crystal, symmetry, system, theory, result
HfH2Te, R3m, -, r2SCAN, mean onsite force constant of the hafnium atoms 200 N/m; mean onsite force constant of the hydrogen atoms 57 N/m; mean onsite force constant of the tellurium atoms 164 N/m
Cu2AlBS4, I-4, holes, HSE06 + spin-orbit coupling, Seebeck coefficient at 900 K and a carrier concentration of 1e+18 cm⁻³ 801 μV K⁻¹; Seebeck coefficient at 900 K and a carrier concentration of 1e+19 cm⁻³ 603 μV K⁻¹; Seebeck coefficient at 900 K and a carrier concentration of 1e+20 cm⁻³ 406 μV K⁻¹; Seebeck coefficient at 900 K and a carrier concentration of 1e+21 cm⁻³ 217 μV K⁻¹